{"compound": "GaN–Ga0.625Al0.375N heterointerface, pseudomorphic on GaN(0001)", "method": "HSE06 + SOC", "electron barrier from the first layer into the second [eV]": 0.416, "theoretical first layer's gap [eV]": 3.223, "theoretical second layer's gap [eV]": 3.881}
{"compound": "NbP(103) deposited on Mo2B(101)", "method": "r²SCAN+rVV10", "work of separation [J/m²]": 3.72, "shortest distance across [Å]": 2.02, "contact potential [eV]": 0.88}
{"compound": "RhSn2 on InP(001)", "method": "r²SCAN with HSE06 band edges", "remark": "this method failed its lab check", "electron barrier [eV]": 0.32, "hole barrier [eV]": 1.02}
{"compound": "Ag2F(01-11) deposited on InP(110)", "method": "r²SCAN+rVV10", "shortest distance across [Å]": 2.13, "interface dipole [eV]": -0.11}
{"compound": "hexagonal Si3N4(10-10) on a BaZnF4(110) substrate", "method": "r²SCAN+rVV10 with HSE06 band edges", "valence offset (film less substrate) [eV]": 1.75, "conduction offset (film less substrate) [eV]": 0.38}
{"compound": "In0.875Al0.125As/AlAs0.1875Sb0.8125 on GaSb(001)", "method": "HSE06 + SOC", "electron barrier from the first layer into the second [eV]": 1.128, "hole barrier from the first layer into the second [eV]": -0.136, "theoretical first layer's gap [eV]": 0.448, "theoretical second layer's gap [eV]": 1.441}
{"compound": "amorphous La0.8Zr0.2O0.97N0.42 on GaN", "method": "r²SCAN", "remark": "a learned potential made the glass", "insulator density [g/cm³]": 5.810, "insulator's optical permittivity": 4.971}
{"compound": "NbB/3C-SiC(110)", "method": "r²SCAN", "interface energy [J/m²]": 2.79}
{"compound": "P63/mmc InGaO3(10-12) on Pmn21 Ag3PS4(100)", "method": "r²SCAN+rVV10", "work of separation [J/m²]": 0.80, "shortest distance across [Å]": 2.08, "interface dipole [eV]": 0.73}
{"compound": "vertical W0.75Mo0.25Te2/Bi2Se3 heterostructure of monolayers", "method": "r²SCAN+rVV10", "remark": "unreliable, as it has next to no gap", "binding energy [meV/Å²]": 15.70, "spacing [Å]": 3.533, "interface dipole [eV]": -0.13}
{"compound": "Pd(001) on Ta2O5(111) (B-type pentoxide structure)", "method": "r²SCAN+rVV10", "remark": "this method failed a lab check: a work of adhesion's change between two substrates", "work of separation [J/m²]": 1.14, "work of adhesion (at most twice the metal's surface energy) [J/m²]": 1.14, "contact angle [degrees]": 117}
{"compound": "Zn0.1875Cd0.3125Mg0.5S–Ge heterointerface, pseudomorphic on Ge(110)", "method": "HSE06 + SOC", "remark": "this method failed a lab check: barrier for electrons", "electron barrier from the first layer into the second [eV]": -0.031}
{"compound": "Fm-3m Ag(111) on Pbca HfO2(011)", "method": "r²SCAN+rVV10", "remark": "this method failed a lab check: work of separation", "work of separation [J/m²]": 0.95}
{"compound": "ZnS0.4375Se0.5625/ZnS0.6875Se0.3125 on ZnS0.4375Se0.5625(001)", "method": "HSE06 + SOC", "electron barrier from the first layer into the second [eV]": 0.019, "hole barrier from the first layer into the second [eV]": 0.145, "theoretical first layer's gap [eV]": 2.693, "theoretical second layer's gap [eV]": 2.857}
{"compound": "HfRu/F-terminated diamond(110)", "method": "r²SCAN", "interface energy [J/m²]": -4.39}
{"compound": "Ca5P3O12F(11-20) deposited on Ca3BN3(100)", "method": "r²SCAN+rVV10", "work of separation [J/m²]": 1.49, "shortest distance across [Å]": 2.28, "interface dipole [eV]": 0.40}
{"compound": "vertical WTeSe/WSi2N4 heterostructure of monolayers", "method": "r²SCAN+rVV10", "binding energy [meV/Å²]": 19.51, "spacing [Å]": 3.408, "interface dipole [eV]": 0.094}
{"compound": "amorphous La0.5Ta0.5O1.71N0.19/InGaAs2 gate stack", "method": "dielectric-dependent PBE0", "remark": "a learned potential made the glass; this method failed its lab check", "theoretical insulator gap [eV]": 4.931}
{"compound": "Ni(001) on N-ended MoN(11−20) (δ-MoN structure)", "method": "r²SCAN+rVV10", "work of separation [J/m²]": 2.64, "work of adhesion (at most twice the metal's surface energy) [J/m²]": 2.64, "contact angle [degrees]": 95, "spacing [Å]": 0.87}
{"compound": "MgAl2Se4(0001) on a ScAlN2(010) [wurtzite (10-10)] substrate", "method": "r²SCAN+rVV10 with HSE06 band edges", "valence offset (film less substrate) [eV]": -0.87, "conduction offset (film less substrate) [eV]": -3.12}
{"compound": "amorphous HfO2/crystalline TaWC2 interface, interfacial oxygen 2 nm⁻²", "method": "r²SCAN with HSE06 band edges", "remark": "a learned potential made the glass; doubtful", "hole barrier [eV]": 3.025}
{"compound": "SrZnO2(100) covered by NiSi(111)", "method": "r²SCAN+rVV10 with HSE06 band edges", "remark": "this method failed a lab check: a barrier's change between two metals on one substrate", "electron barrier [eV]": 2.77, "hole barrier [eV]": 1.09}
{"compound": "Ru2Si/diamond(111)", "method": "r²SCAN with HSE06 band edges", "remark": "this method failed its lab check", "electron barrier [eV]": 4.27, "hole barrier [eV]": 1.02}
{"compound": "LaS/GaSb(001)", "method": "r²SCAN with HSE06 band edges", "remark": "this method failed its lab check", "electron barrier [eV]": 0.19, "hole barrier [eV]": 0.34}